Simulation summary

Within r²SCAN on HSE06 geometries, Sc substituting for Hf complexed with Ta substituting for Hf in HfO₂ in #29 (charge -1, spin 1/2, about C1 symmetry, nucleus: Hf with 7 O at 2.04 to 2.23 Å, 3.45 Å from the atom with the most spin) (remark: hardly checked against measurements for such a metal; the electron may be partly the host's own; the isotropic part lacks core polarization) is found to have an isotropic hyperfine coupling constant of ¹⁷⁷Hf of 17.8 MHz and a ¹⁷⁷Hf dipolar HFC A_dip (A∥ = A_iso + 2A_dip) of -0.40 MHz.
N substituting for O complexed with W substituting for Hf in HfZrO₄ in #7 (polar orthorhombic phase, Hf and Zr in alternate (001) planes, charge 0, spin 1/2, on the O site with 2 Hf and 1 Zr at a mean 2.11 Å, about C1 symmetry, nucleus: Hf with 7 O at 2.02 to 2.31 Å, 3.77 Å from the atom with the most spin) was studied in PBEsol on HSE06 geometries (remark: hardly checked against measurements for such a metal; the isotropic part lacks core polarization), where its isotropic hyperfine coupling constant of ¹⁷⁷Hf equals 3.36 MHz and its ¹⁷⁷Hf dipolar HFC A_dip (A∥ = A_iso + 2A_dip) equals 0.75 MHz.